DFT results

(101) face of alpha-cristobalite SiO2 carrying 4.9 hydroxyls per square nanometre as single silanols, Cl atom (in Cl4Ta; bonded to Ta; accepting an H bond from O; one of 3 alike) of the adsorbed product of the step O-H* + TaCl5 → O-TaCl4* + HCl, adsorbed at an areal density of 0.61/nm² / r2SCAN ΔSCF on r2SCAN+rVV10 geometries (remark: not checked against measurements; the product may have lower forms) / Cl 2p3/2 binding energy minus the mean 2p3/2 binding energy of the inequivalent Cl atoms bonded to Ta in gaseous TaCl5 -1.20 eV / initial-state part of the Cl 2p3/2 shift (relative to Cl bonded to Ta in gaseous TaCl5, the mean over its unlike such atoms) -0.58 eV / final-state (screening) part of the Cl 2p3/2 shift (relative to Cl bonded to Ta in gaseous TaCl5, the mean over its unlike such atoms) -0.62 eV
bare Ru(0001) surface, Cl atom (bonded to 3 Ru of the surface) of the adsorbed product of the step BCl3 → BCl2* + Cl*, adsorbed at an areal density of 0.99/nm² / PBEsol ΔSCF on r2SCAN+rVV10 geometries (remark: not checked against measurements; the product may have lower forms) / Cl 2p3/2 core-level shift (CLS) from Cl bound to B in gas-phase BCl3 after conversion to the vacuum scale by adding the adsorbate-free surface's work function -2.58 eV